DFT results

| Compound | Symmetry | System | Functional | Remark | Result | lab value |
|---|---|---|---|---|---|---|
| Si8C7Ge | Pm, monoclinic | - | PET-OMat-S (machine-learned potential) | - | formation enthalpy -0.1 eV/atom | - |
| monoclinic Cr3Se4 | C2/m | +1.6% uniaxial strain along [010] | DFT (LDA) | - | magnetic moment 1.4 Bohr magnetons per atom | - |
| PbCdSeTe | R3m, rhombohedral | - | PET-OMat-S (machine-learned potential) | - | V/N 29 Å^3/atom | - |
| GeSi2O6 | C2, monoclinic | (001) biaxial strain, ε = +1.5% | DFT-PBE | - | calculated minimum direct energy gap 4.711 eV | - |
| Cd5HgS2Se4 | P3m1, trigonal | (0001) biaxial strain, ε = +2.4% | Stillinger-Weber (force field) | - | V/N 28 Å^3/atom | - |
| HfZr3O8 | P-4m2, tetragonal | under uniaxial strain of +2.4% in the [110] direction | HSE06@PBE | - | calculated minimum direct energy gap 6.037 eV | - |
| MgCdZn2O4 | P3m1, trigonal | - | WC | doubtful: it includes the strain energy of another functional's geometry | formation enthalpy -1.7 eV/atom | - |
| SnSiGe2 | Pmm2 | at 1 GPa | GFN1-xTB (tight binding) | without LO-TO splitting | highest-frequency Γ mode without LO–TO splitting 348 cm⁻¹ | - |
| Ta2W2MoN5 | P3m1, trigonal | (0001) biaxial strain, ε = +2.4% | DFT-PBEsol | doubtful | energy difference ΔE with respect to the unstrained lattice 24.79 meV atom⁻¹ | - |
| tungsten(IV) sulfide | P-3m1, trigonal | - | DFT (LDA) | - | mean density of states in a window of roughly ±0.2 eV centred on E_F 0.383 states/eV per atom; Voigt–Reuss–Hill shear modulus 46.32 GPa; VRH-averaged elastic modulus E 112.7 GPa; c11 219.8 GPa; c12 16.10 GPa; c13 41.06 GPa | WS2 (P63/mmc): Young's modulus = 302.4 GPa (monolayer) |
| Cu3Au2Ag3Sn4 | P2/m, monoclinic | - | DFT-PBE | - | V/N 19 Å^3/atom | - |
| PdCo2 | P-3m1 | - | PET-OMat-S (machine-learned potential) | without LO-TO splitting | highest-frequency Γ mode without LO–TO splitting 282 cm⁻¹ | - |
| cubic BaTiO3 | Pm-3m | +2% uniaxial strain along [001] | DFT-HSE06 | - | calculated electronic band gap 3.1 eV | unstrained BaTiO3 (Pm-3m): band gap = 3.41 eV (thermal gap from high-temperature equilibrium conductivity (above 600 C), conductivity minimum vs PO2) |
| C36 TiCo2 | P63/mmc, hexagonal | - | optB86b-vdW | doubtful: it includes the strain energy of another functional's geometry | formation enthalpy -0.3 eV/atom | - |
| PdTaNbS6 | - | sheet | DFT-PBEsol | - | workfunction 5.6 eV | - |
| HfZrGe2O8 | Pmm2, orthorhombic | - | DFT-PBEsol | - | CBM effective mass 0.25 m_e | - |